{"formula": "monoclinic HfO2", "sg": "P21/c", "case": "W on Hf's site next to a vacancy of O, on the O site with 3 Hf neighbours at a mean 2.08 Å, net spin 2 μB at charge -2 and 1 μB at charge -3", "xc": "DD-r²SCAN", "remark": "the spin is unsure", "ΔQ in the one-dimensional configuration coordinate diagram (-2/-3) [amu^½ Å]": 2.40, "largest shift in atomic position between the relaxed -2 and -3 charge states [Å]": 0.09}
{"formula": "low quartz (silicon dioxide)", "case": "Sn substitutional on Si complexed with the H interstitial (Sn_Si–H_i), N↑ − N↓ equivalent to 0 μB at q = +1 and 1 μB at q = 0", "xc": "HISS", "ΔQ in the one-dimensional configuration coordinate diagram (+1/0) [amu^½ Å]": 8.44, "largest shift in atomic position between the relaxed +1 and 0 charge states [Å]": 0.62}
{"formula": "3C-silicon carbide", "case": "Au substitutional on Si (AuSi), N↑ − N↓ equivalent to 2 μB at q = +1 and 3 μB at q = 0", "xc": "DD-r²SCAN", "ΔQ in the one-dimensional configuration coordinate diagram (+1/0) [amu^½ Å]": 0.56, "largest shift in atomic position between the relaxed +1 and 0 charge states [Å]": 0.05}
{"formula": "ordered Hf0.5Zr0.5O2", "sg": "No. 7", "case": "N interstitial (N_i), total magnetic moment 0 μB for q = +3 and 1 μB for q = +2, metastable configuration at q = +2", "xc": "DFT-r2SCAN", "ΔQ in the one-dimensional configuration coordinate diagram (+3/+2) [amu^½ Å]": 6.51, "largest shift in atomic position between the relaxed +3 and +2 charge states [Å]": 0.98}